DFT results

DFT (PBE) gives Gd2Pt17 [P-6m2] a largest atomic magnetic moment of 6.92 μ_B, a saturation magnetization of 0.47 T, a Fermi-level spin polarization magnitude of 0.0 % and an energy by which FM order is favored over the best competing order of 0.0 meV per magnetic atom.

r2SCAN meta-GGA gives LaNi4Ga2As2 [I4/mmm] a compression modulus of 121 GPa.